DFT results

r2SCAN+D3(BJ) run on Hf4S5Se2Te (space group Cm), neutral S vacancy (site 2 of 5), 24-atom cell finished: density of states within about 0.4 eV of the Fermi level = 0.286 states/eV per atom
LDA run on Na2Li2IrO4 (space group C2/m) finished: net magnetic moment = 0.11 μB/atom
PBEsol run on LaZr2Sn(001) (space group Cmcm), 8.8 Å film finished: mean distance to the nearest neighbour = 3.039 Å, distance between the film's outermost nuclei = 6.770 Å, shortest distance between two atoms = 2.954 Å
LDA run on PtN2 (space group Pa-3), V substituting for Pt, 1 in 8 (remark: doubtful: the moment doesn't fit the electron count, so bands are partly filled on this k-mesh) finished: net spin moment of the cell = 1.265 μB, largest spin moment on one atom = 1.325 μB
vdW-DF3-opt2 run on LaTaN2O (space group Pmc21), (110) surface, 9.9 Å film finished: electron affinity = 3.91 eV
vdW-DF-cx run on Bi2S3O12 (space group C2/c), arsenic incorporated on the oxygen sublattice (site 1 of 6), 1 in 24 finished: net spin moment of the cell = 1 μB, largest spin moment on one atom = 0.812 μB
r2SCAN run on TeO3 (space group R-3c), Pt substituting for Te, 1 in 8 finished: lattice constant a = 4.927 Å, lattice constant c = 13.10 Å, mean distance from the doped site to its 6 nearest neighbours = 1.947 Å, change in volume per atom = -0.570 %
WC run on Ti2Si2MoC5 (space group R3m), neutral C vacancy (next to 1 Mo and 3 Si), 40-atom cell, from the pure elements (remark: doubtful: it includes the strain energy of another functional's geometry) finished: formation energy = 1.13 eV
r2SCAN run on ordered Ta0.5Nb0.5N (space group P321), neutral vacancy on the nitrogen sublattice (next to 3 Nb and 2 Ta), 36-atom cell finished: mean outward shift of the defect site's first shell of neighbours = -0.012 Å, largest shift of a host atom = 0.066 Å
PBEsol run on wolframite-type ScNbO4, aluminum incorporated on the scandium sublattice, 1 in 4 finished: substitution energy = 1.97 eV
PET-OMat-S (machine-learned potential) run on Y8Si3PTe4 (space group R-3m), neutral vacancy on the tellurium sublattice (site 2 of 2), 32-atom cell, from the pure elements finished: formation energy = 3.70 eV
r2SCAN run on Sc4CuC2Sb (space group P-6m2) finished: lattice constant a = 3.401 Å, lattice constant c = 13.48 Å
HSE06 run on UMnO4 (space group Imma), neutral vacancy on the uranium sublattice, 24-atom cell finished: computed gap between filled and empty levels = 0.000 eV, net spin moment of the cell = 14 μB, largest spin moment on one atom = 3.616 μB
PBEsol run on VW3N4(100) (space group Imm2), 5.7 Å film finished: surface energy = 2.46 J/m2
PBEsol run on TiCoAl2, (11-20) film, about 8 Å thick (on the ordered crystal's own axes), with Ge for the outermost Al finished: work function = 3.92 eV
r2SCAN run on FeCo5Pd(11-20) (space group R3m), 5.1 Å film (remark: doubtful: it includes the strain energy of another functional's geometry) finished: surface energy = 2.15 J/m2
HSE06 run on fergusonite YNbO4 (space group C2/c), selenium incorporated on the niobium sublattice, 1 in 4 finished: lattice constant a = 7.015 Å, lattice constant b = 11.02 Å, lattice constant c = 5.056 Å, mean distance from the doped site to its 4 nearest neighbours = 1.784 Å, change in volume per atom = 0.178 %
OFR2 run on LaZnAl (space group P4/nmm), indium incorporated on the aluminum sublattice, 1 in 8 (remark: doubtful: it includes the strain energy of another functional's geometry) finished: substitution energy = 0.08 eV
HISS run on Mg2GeO4(001) (space group Fddd), 10.8 Å film finished: computed smallest direct gap = 5.618 eV; vs experimental value: Mg2GeO4 (spinel, Fd-3m): optical gap = 5.1 eV (film, spectroscopic ellipsometry)
r2SCAN run on Co8Ga(001) (space group I4/mmm), 7.0 Å film finished: surface energy = 2.27 J/m2
r2SCAN run on Pd4Au3Sn2 (space group C2/m) finished: volume = 17.0 Å³/atom
r2SCAN+rVV10 run on Y2CrMnO6(010) (space group P21/c), 11.3 Å film (remark: not the ground state) finished: net magnetic moment = 0.70 μB/atom
r2SCAN run on Hf2Nb2CN3 (space group P2/m), neutral nitrogen antisite on the carbon site, 32-atom cell finished: density of states within about 0.4 eV of the Fermi level = 0.376 states/eV per atom
r2SCAN run on Pb6STe5 (space group P-3m1), antimony incorporated on the lead sublattice (site 2 of 3), 1 in 24 (remark: doubtful) finished: substitution energy = 1.59 eV